tetragonal RuCuZn2 (space group P4/mmm) | PBEsol+DMFT | maximum PM-phase persistent d-shell moment 0.210 Bohr magnetons | max. d-shell μ_inst 1.391 Bohr magnetons | mass enhancement m*/m 1.260
tetragonal La2Ir3CuGa4 (space group P-4m2), +1% biaxial strain parallel to (110) | r²SCAN | mean atomic volume 18.9 Å³ per atom
rhombohedral InPbSb (space group R3m) | r²SCAN | N(E) within ~0.2 eV of EF 0.370 states/eV per atom
tetragonal AgAl2S4 (space group P-42m) | HISS | mean atomic volume 21.9 Å³ per atom
TaCo4Au (space group F-43m), no spin | HSEsol | calculated E_gap 0.00 eV
monoclinic TiMoReS6 (space group Cm), [100] axis strained uniaxially by +2.4% | r²SCAN+D3(BJ) | N(E) within ~0.2 eV of EF 0.172 states/eV per atom | strain energy per atom 0.905 meV per atom | uniaxial stress (tension positive) 0.697 GPa
monoclinic mercuric molybdate (HgMoO4) (space group C2/c) | GGA-PBEsol | calculated direct band gap 2.321 eV
monoclinic Mo2Ir3Co3 (space group Pm), [100] axis strained uniaxially by +0.5% | PBEsol+DMFT | maximum PM-phase persistent d-shell moment 0.475 Bohr magnetons | max. d-shell μ_inst 1.768 Bohr magnetons | mass enhancement m*/m 1.467
rhombohedral Ni2Se3 (space group R-3m), with the lattice vectors of Pt2Se3 | DFT-LDA | N(E) within ~0.2 eV of EF 0.563 states/eV per atom
triclinic C18H12AgS12 (space group P-1) | DFT-LDA | N(E) within ~0.4 eV of EF 0.127 states/eV per atom
rhombohedral Mg3Pb5S8 (space group R3m) | MACE-MPA-0 (machine-learned potential) | formation energy per atom -0.73 eV atom⁻¹
orthorhombic LaCe5IrSe2 (space group Amm2) | MACE-MPA-0 (machine-learned potential) (remark: without LO-TO splitting) | maximum zone-center phonon frequency (no LO-TO splitting) 128 cm^-1
monoclinic NbCo3NiAg (space group Cc) | MACE-MPA-0 (machine-learned potential) | B0 202 GPa
ScInSi2O7 (space group Imma) | GGA-PBEsol | direction-averaged hole mass mh (harmonic mean) 1.101 m_0
tetragonal Sc3ZrPt2 (space group P4/mmm) | HSE | mean atomic volume 19.7 Å³ per atom
monoclinic Ca2CuWO6 (space group C2/m) | SevenNet-l3i5 (machine-learned potential) (remark: without LO-TO splitting) | maximum zone-center phonon frequency (no LO-TO splitting) 771 cm^-1
tetragonal FeCo4Ga5 (space group P4/mmm) | OFR2 (remark: doubtful: it includes the strain energy of another functional's geometry) | formation energy per atom -0.23 eV atom⁻¹
tetragonal LiAgCrO4 (space group I-4), [001] axis strained uniaxially by +2.4% | HSE | calculated E_gap 3.26 eV
trigonal Ti3IrCo2 (space group P-3m1), [1-100] axis strained uniaxially by +1% | r²SCAN | calculated E_gap 0.00 eV
MnSn2TaO8 (space group Immm) | HSE12 | total magnetic moment per atom 0.33 μB per atom
orthorhombic LiCaCl3 (space group Cmc21), +1.12% [001]/[010] shear strain | DFT-LDA | strain energy per atom 0.101 meV per atom | τ 0.162 GPa
rhombohedral Mg4Hg3S6Se (space group R3m) | mBJ | calculated E_gap 1.51 eV
Ag2F3 (space group R-3c), started as R-3 | PET-MAD-S 1.6 (machine-learned potential) | formation energy per atom -1.24 eV atom⁻¹
tetragonal PtNi6Cu (space group P4/mmm) | GGA-PBEsol | transverse acoustic velocity vT in polycrystalline form 2.938 km/s | Debye temperature derived from elastic moduli 438.2 K
cubic HfRuFeGe (space group F-43m) | rev-vdW-DF2 | formation energy per atom -0.50 eV atom⁻¹
W2CoPtSi2 (space group R-3m) | GGA-PBEsol | mean atomic volume 15.9 Å³ per atom
orthorhombic Cs3Na6SbAs2O12 (space group I222) | GGA-PBEsol | mean atomic volume 17.3 Å³ per atom
trigonal ordered Mg0.5Hg0.5S (space group P3m1), external pressure of 2 GPa | r²SCAN | mean atomic volume 23.6 Å³ per atom
orthorhombic MgHgSi2As4 (space group Fmm2) | HSE | calculated E_gap 0.58 eV
cubic CuIr7 (space group Fm-3m) | HSE | formation energy per atom 0.09 eV atom⁻¹
Pb4STe3 (space group R-3m) | HSE | calculated E_gap 1.04 eV
tetragonal carbon bisulfide (CS2) (space group P42/mnm), external pressure of 3 GPa | rev-vdW-DF2 | calculated direct band gap 2.248 eV